Q: What does r²SCAN give for La2Mg3Cu2 [C2/m]?
A: The ΔHf is -0.1 eV per atom.

Task: estimate the r²SCAN result for ScCo2Sb [Fm-3m].
Answer: ΔHf -0.4 eV per atom

Q: What does r2SCAN+rVV10 give for In2Bi [Immm]?
A: The ΔHf is 0.0 eV per atom.

Q: What does r²SCAN give for GdYSe2F2 [P4mm]?
A: The ΔHf is -3.2 eV per atom.

Task: estimate the r²SCAN result for Y2ScMg [Cmmm].
Answer: ΔHf 0.0 eV per atom

Task: estimate the r²SCAN result for CsTlSnO3 [C2/c].
Answer: ΔHf -1.4 eV per atom

Task: estimate the r2SCAN+rVV10 result for C2H6O6Sr [P212121].
Answer: ΔHf -1.4 eV per atom

Task: estimate the r²SCAN result for Ca6Pd3Ag [P21/m].
Answer: ΔHf -0.5 eV per atom